Calculated properties

r2SCAN ΔSCF on r2SCAN+rVV10 geometries gives a surface Ru atom (bonded to 3 H and 9 Ru, and to C of the adsorbate; 0.7 Å above the adsorbate-free surface's top heavy atom) beside intact adsorbed 1,3-dimethylimidazol-2-ylidene on Ru(0001)-(1×1)-H with H in all fcc hollows (surface coverage 0.99 nm⁻²) (remark: its lab check passed, but had no case like this; at best metastable, as a reacted form is lower) a Ru 3d5/2 BE (vs. E$_{F}$, one-point calibration to experiment) of 279.98 eV, a Ru 3d5/2 binding energy shift relative to the substrate peak of -0.01 eV, a Ru 3d5/2 BE shift from the substrate line (initial-state part only) of -0.18 eV and a relaxation contribution to the Ru 3d5/2 chemical shift with respect to the substrate peak of 0.17 eV.